Calculated properties

| compound | space group | case | method | result |
|---|---|---|---|---|
| VCrCl6 | - | free-standing 2D crystal, +0.75% equibiaxial in-plane strain | GGA-PBE | largest spin moment on one atom 2.662 μB |
| In3P2As | Imm2 | - | PET-OMat-S (machine-learned potential) | volume 27.5 Å³/atom |